Computed values

1. Cd2Mg2Se3Te (P3m1): PET-MAD-S 1.6 (machine-learned potential) energy of formation -1.04 eV per atom
2. Cd2SnPbAs2Sb2 (P1): r2SCAN energy of formation -0.08 eV per atom
3. intermetallic Pd2Co8Ni (C2/m): PBEsol energy of formation 0.05 eV per atom
4. sodium lithium selenide NaLi5Se6 (R32): r2SCAN energy of formation -1.00 eV per atom
5. Nb3SnGe5 (C2): MACE-MPA-0 (machine-learned potential) energy of formation -0.29 eV per atom
6. NaRb2Ag3BiSb (R3m): HSE06 energy of formation -0.28 eV per atom
7. cesium calcium lead bromide Cs2CaPbBr6 (Fm-3m): r2SCAN energy of formation -1.97 eV per atom
8. Ti2TaAlIr4Co8 (Fmm2): MACE-MPA-0 (machine-learned potential) energy of formation -0.38 eV per atom
9. cadmium titanium nitride CdTiN2 (I41/amd): PET-OMat-S (machine-learned potential) energy of formation -0.43 eV per atom
10. intermetallic PtRuNi2Al4 (Amm2): PBEsol energy of formation -0.77 eV per atom
11. chromium rhodium carbide Cr2Rh2C (R-3m): LAK (remark: doubtful: it includes the strain energy of another functional's geometry) energy of formation 0.17 eV per atom
12. intermetallic Ba2PdHg3Ga4 (P-4m2): MS1 (remark: doubtful: it includes the strain energy of another functional's geometry) energy of formation -0.54 eV per atom